r²SCAN+rVV10 gives Si2H6 adsorbed on amorphous Al2O3 surface with an OH density of 7.2 nm⁻² (simulation cell cross-section 1.11 nm²) (remark: not checked against measurements; includes a surface proton's move; one patch of a glass that a learned potential made; the slab has a lower form) an adsorption energy of the intact molecule, negative when bound of -0.67 eV.

rev-vdW-DF2//r²SCAN+rVV10 gives dicarbonyl(cyclopentadienyl)(ethyl)ruthenium adsorbed on amorphous HfO2 with 6.7 OH per nm² (1.19 nm² cell) (remark: not checked against measurements; one patch of a glass that a learned potential made) an adsorption energy of the intact molecule, negative when bound of -0.86 eV.

ωB97M-V//r²SCAN+rVV10 predicts that Hf(NO3)4 adsorbed on monoclinic ZrO2(-111), hydroxylated (4.5 bridging OH per nm²) (simulation cell cross-section 1.33 nm²) (remark: not checked against measurements; includes a rearrangement of the surface; the adsorbed molecule has a nearly broken bond) has an adsorption energy of the intact molecule, negative when bound of -3.94 eV.

RPBE//r²SCAN+rVV10 predicts that bis(cyclopentadienyl)dimethylhafnium adsorbed on TiN(111) surface with a full O monolayer at bulk-continuation N sites, one in three O present as O-H (simulation cell cross-section 0.93 nm²) (remark: not checked against measurements) has an adsorption energy of the intact molecule, negative when bound of 0.28 eV.

HSE06-D3(BJ)//r²SCAN+rVV10 predicts that HfCl4 adsorbed on a full inhibitor layer of trimethoxy(phenyl)silane (bound by SiPh(OMe)3 + H* → SiC8H11O2* + CH4O; 2.1 per nm²) on amorphous SiO2 surface with an OH density of 4.1 nm⁻² (simulation cell cross-section 1.45 nm²) (remark: not checked against measurements; one patch of a glass that a learned potential made; the slab has a lower form) has an adsorption energy of the intact molecule, negative when bound of -1.41 eV.

HSE06-D3(BJ)//r²SCAN+rVV10 gives tricarbonyl(trimethylenemethane)ruthenium adsorbed on native copper oxide modeled as Cu2O(100) with 5.6 bridging OH nm⁻² (simulation cell cross-section 1.43 nm²) (remark: not checked against measurements) an adsorption energy of the intact molecule, negative when bound of -0.81 eV.

ωB97M-V//r²SCAN+rVV10 gives HfCl4 adsorbed on β-Si3N4(0001) with 6.0 Si-H and 6.0 NH per nm² (1.50 nm² cell) (remark: not checked against measurements) an adsorption energy of the intact molecule, negative when bound of -0.74 eV.

optB88-vdW//r²SCAN+rVV10 gives bis(diethylamino)silane adsorbed on a full inhibitor layer of aniline (bound by aniline → C6H6N* + ½ H2; 2.0 per nm²), less one molecule per cell, on clean tungsten (110) surface (simulation cell cross-section 1.48 nm²) (remark: not checked against measurements) an adsorption energy of the intact molecule, negative when bound of -3.61 eV.